amorphous AlF3 (a-AlF3), reaction Al(Me2amd)3* → Al vacancy + Al(Me2amd)3(g) (Me2amd = N,N'-dimethylacetamidinate) at a top Al atom (originally bonded to 5 F), cell area 1.39 nm² by ωB97M-V//r²SCAN+rVV10 (remark: not checked against measurements; a state may be metastable; one site of one small amorphous model) -> ΔE_des of the etch product 3.97 eV
fluorinated α-Al2O3(0001) with 10.2×10¹⁴ F/cm², reaction Al(py)* + 3 F* → Al vacancy + AlF3(py)(g) (py = pyridine) at a top Al atom (originally bonded to 3 F and 3 O), on a reconstructed surface, cell area 1.37 nm² by HSE06-D3(BJ)//r²SCAN+rVV10 (remark: not checked against measurements; a state may be metastable; the starting site has a lower form; the surface has many rebuilt forms, and lower ones may exist) -> ΔE_des of the etch product 5.05 eV